Calculated properties

[HSE06 ΔSCF on r²SCAN+rVV10 geometries] OH-terminated α-cristobalite SiO2(101) bearing 4.9 single Si–OH groups per square nanometer, C atom (in C2H7HfO3Zn; bonded to 3 H and C) of the adsorbed product of the step Hf-O-H* + ZnEt2 → Hf-O-ZnEt* + C2H6 (earlier: HfCl4 binds at O-H and loses Cl as HCl, then H2O replaces the grafted group's Cl with OH, releasing HCl (three times)), adsorbate coverage of 0.61 per nm² (remark: its lab check passed, but had no case like this; the product may have lower forms): C 1s BE (vs. E_vac of the adsorbate-free surface, one-point calibration to experiment) = 290.07 eV